Task: estimate the RPBE result for Mo at the Σ7 symmetric tilt GB with (321) boundary plane and [-111] rotation axis in fcc Rh (1 solute atom per 0.81 nm²) (remark: the same calculation in r2SCAN missed its lab check).
Answer: energy change on moving the solute from a substitutional site in bulk Rh to the most stable segregation site -0.02 eV